PBE predicts that rutile MgF2 in P42/mnm (-1.6% biaxial strain in the (001) plane) has an out-of-plane strain ε$_{⊥}$ for the (001) orientation of 1.036 %.

PBE predicts that GaAlWO$_{6}$ in P-42$_{1}$m, no. 113 (-1% biaxial strain in the (001) plane) has an out-of-plane strain ε$_{⊥}$ for the (001) orientation of 0.628 %.

PBEsol gives LaScIn$_{6}$ in P4/mmm, no. 123 (+2.4% biaxial strain in the (001) plane) an out-of-plane strain ε$_{⊥}$ for the (001) orientation of -1.801 %.

PBEsol predicts that BaCaNb$_{2}$O$_{6}$ in P4/mmm, no. 123 (-3% biaxial strain in the (001) plane) has an out-of-plane strain ε$_{⊥}$ for the (001) orientation of 1.891 %.

LDA gives Pb$_{4}$SnS$_{3}$Te$_{2}$ in I4mm, no. 107 (-1.5% biaxial strain in the (001) plane) an out-of-plane strain ε$_{⊥}$ for the (001) orientation of 0.713 %.

PBEsol gives GaBP2 in P-4m2 (-1% biaxial strain in the (001) plane) an out-of-plane strain ε$_{⊥}$ for the (001) orientation of 0.634 %.

PBEsol gives BaSrBi in I4/mmm (-1% biaxial strain in the (001) plane) an out-of-plane strain ε$_{⊥}$ for the (001) orientation of 0.537 %.

PBE gives LiAg$_{2}$Al in P4/mmm, no. 123 (+0.5% biaxial strain in the (001) plane) an out-of-plane strain ε$_{⊥}$ for the (001) orientation of -0.410 %.

PBE predicts that Co$_{2}$NiSi$_{6}$ in I4/mmm, no. 139 (-1.2% biaxial strain in the (001) plane) has an out-of-plane strain ε$_{⊥}$ for the (001) orientation of 1.534 %.

PBE predicts that tetragonal WSi$_{2}$ in I4/mmm, no. 139 (-2.4% biaxial strain in the (001) plane) has an out-of-plane strain ε$_{⊥}$ for the (001) orientation of 0.944 %.

r2SCAN predicts that CaIn2Si2 in P4mm (+1% biaxial strain in the (001) plane) has an out-of-plane strain ε$_{⊥}$ for the (001) orientation of -0.591 %.

PBEsol predicts that InNaO in P4/mmm (-2.4% biaxial strain in the (001) plane) has an out-of-plane strain ε$_{⊥}$ for the (001) orientation of 0.481 %.

PBEsol gives Pt$_{3}$Ni$_{3}$GeSi$_{2}$ in I-4m2, no. 119 (+0.75% biaxial strain in the (001) plane) an out-of-plane strain ε$_{⊥}$ for the (001) orientation of -0.963 %.

r2SCAN predicts that SrPbTi2O6 in P4/mmm (-0.5% biaxial strain in the (001) plane) has an out-of-plane strain ε$_{⊥}$ for the (001) orientation of 0.359 %.

r2SCAN gives MoNi in P4/mmm, no. 123 (-0.8% biaxial strain in the (001) plane) an out-of-plane strain ε$_{⊥}$ for the (001) orientation of 1.111 %.

PBEsol predicts that MnPt in P4/mmm (+2% biaxial strain in the (001) plane) (remark: doubtful: the run may have ended in a false, metastable or unconverged electronic or spin state) has an out-of-plane strain ε$_{⊥}$ for the (001) orientation of -2.171 %.

PBEsol gives KCuVN$_{2}$ in P-4m2, no. 115 (-1.5% biaxial strain in the (001) plane) an out-of-plane strain ε$_{⊥}$ for the (001) orientation of 0.669 %.

PBE predicts that YSc$_{2}$GaN$_{4}$ in P4/mmm, no. 123 (-0.75% biaxial strain in the (001) plane) has an out-of-plane strain ε$_{⊥}$ for the (001) orientation of 0.531 %.

PBEsol predicts that Sn2GeSi in P-4m2 (-1% biaxial strain in the (001) plane) has an out-of-plane strain ε$_{⊥}$ for the (001) orientation of 0.921 %.

PBE predicts that CuZn2ScSe4 in I-42m (-1% biaxial strain in the (001) plane) (remark: doubtful) has an out-of-plane strain ε$_{⊥}$ for the (001) orientation of 1.356 %.

PBE gives TiNbN2 in P4/mmm (-1.5% biaxial strain in the (001) plane) an out-of-plane strain ε$_{⊥}$ for the (001) orientation of 0.781 %.

PBEsol predicts that K$_{2}$TaNbO$_{6}$ in P4/mmm, no. 123 (+1% biaxial strain in the (001) plane) has an out-of-plane strain ε$_{⊥}$ for the (001) orientation of -0.343 %.

r2SCAN+D3(BJ) gives WSe3 in P4/ncc (-1.5% biaxial strain in the (001) plane) an out-of-plane strain ε$_{⊥}$ for the (001) orientation of 1.691 %.

PBEsol predicts that Y$_{2}$Sc$_{2}$InN$_{5}$ in I4/mmm, no. 139 (-0.8% biaxial strain in the (001) plane) has an out-of-plane strain ε$_{⊥}$ for the (001) orientation of 0.502 %.

PBEsol gives Cu2GaInSe4 in I-4 (+2.4% biaxial strain in the (001) plane) an out-of-plane strain ε$_{⊥}$ for the (001) orientation of -3.083 %.

r2SCAN predicts that Re$_{3}$Ir in I4/mmm, no. 139 (+1% biaxial strain in the (001) plane) has an out-of-plane strain ε$_{⊥}$ for the (001) orientation of -0.876 %.

r2SCAN predicts that stannite-type Cu$_{2}$ZnSnSe$_{4}$ (+1.2% biaxial strain in the (001) plane) has an out-of-plane strain ε$_{⊥}$ for the (001) orientation of -1.500 %.

PBE predicts that Ta$_{2}$NbMo$_{2}$C$_{5}$ in I4/mmm, no. 139 (-1% biaxial strain in the (001) plane) has an out-of-plane strain ε$_{⊥}$ for the (001) orientation of 0.397 %.

rev-vdW-DF2 predicts that CuSnO$_{2}$ in P4mm, no. 99 (+3% biaxial strain in the (001) plane) has an out-of-plane strain ε$_{⊥}$ for the (001) orientation of -6.913 %.

r2SCAN predicts that Ba2TiSnO6 in P4/mmm (+2% biaxial strain in the (001) plane) has an out-of-plane strain ε$_{⊥}$ for the (001) orientation of -1.252 %.

PBE predicts that Sr$_{3}$NbTi$_{2}$O$_{9}$ in P4/mmm, no. 123 (-3% biaxial strain in the (001) plane) has an out-of-plane strain ε$_{⊥}$ for the (001) orientation of 1.966 %.

PBE predicts that ScInAl$_{2}$N$_{4}$ in I-4, no. 82 (+2% biaxial strain in the (001) plane) has an out-of-plane strain ε$_{⊥}$ for the (001) orientation of -2.864 %.